We ran PBEsol on Co₂RuNiCu₃ in Fmm2 (I4mm order with 40% unlike pairs) and found that its density of states within about 0.4 eV of the Fermi energy is 0.962 states/eV per atom, its spin polarisation near the Fermi level is -28.23 %, its largest single-site spin moment (m_max) is 1.624 Bohr magnetons and its relative energy vs. Amm2 ordering is -26.57 meV atom⁻¹. When TiMo3Se6Te2 in Imm2 (at 8 GPa) is calculated with r²SCAN+D3(BJ), the density of states within about 0.4 eV of the Fermi energy is 0.361 states/eV per atom. When CsPdAu₃C₆N₆ in P312 is calculated with vdW-DF2 (remark: doubtful: the average over energy may be far from the value at the Fermi level itself, and can even change the other way), the density of states within about 0.4 eV of the Fermi energy is 0.330 states/eV per atom. We ran GAM on Ba4Mg8SnBiAs6 in I-42m and found that its density of states within about 0.4 eV of the Fermi energy is 0.486 states/eV per atom. We ran PBEsol on Ni₂AgS₄ in P2/m (on the lattice of Pt2AgS4) and found that its density of states within about 0.4 eV of the Fermi energy is 0.491 states/eV per atom. We ran PBEsol on Ba₂Cu₂BiAs in P-6m2 and found that its density of states within about 0.4 eV of the Fermi energy is 0.246 states/eV per atom. We ran BLYP on MnCu2Sn in I4/mmm (remark: not the ground state) and found that its density of states within about 0.4 eV of the Fermi energy is 0.460 states/eV per atom and its largest single-site spin moment (m_max) is 3.337 Bohr magnetons. Experiment gives MnCu2Sn (Heusler, Fm-3m) an ordered moment of 4.1 μB (for Mn). We ran PBEsol on CaCo3CuB in P6/mmm (-1.5% biaxial strain in the (0001) plane) and found that its density of states within about 0.4 eV of the Fermi energy is 1.097 states/eV per atom, its spin polarisation near the Fermi level is -58.76 %, its largest single-site spin moment (m_max) is 0.845 Bohr magnetons, its strain energy per atom is 3.486 meV atom⁻¹ and its mean biaxial stress (tension positive) is -3.223 GPa. When Zr4Ir4Si3Ge in Pm (-1.5% uniaxial strain along [100]) is calculated with HISS (remark: doubtful: the cells may be in different spin or electronic states, so their differences needn't come from the stated change), the density of states within about 0.4 eV of the Fermi energy is 0.365 states/eV per atom, the strain energy per atom is 3.402 meV atom⁻¹ and the uniaxial stress σ (positive in tension) is -4.735 GPa. We ran PBEsol on Cu₂SnTe₃ in Cc (-2% uniaxial strain along [001]) and found that its density of states within about 0.4 eV of the Fermi energy is 0.257 states/eV per atom, its strain energy per atom is 2.093 meV atom⁻¹ and its uniaxial stress σ (positive in tension) is -1.129 GPa. When NbTa₅Mo₆ in Immm (+3.6% shear strain between [001] and [010]) is calculated with PBEsol, the density of states within about 0.4 eV of the Fermi energy is 0.705 states/eV per atom, the strain energy per atom is 4.728 meV atom⁻¹ and the shear stress σs is 2.567 GPa. We ran PBEsol on Mn₄FeRu₃Ni₄Al₄ in P-43m and found that its density of states within about 0.4 eV of the Fermi energy is 0.711 states/eV per atom, its spin polarisation near the Fermi level is 53.56 % and its largest single-site spin moment (m_max) is 2.963 Bohr magnetons.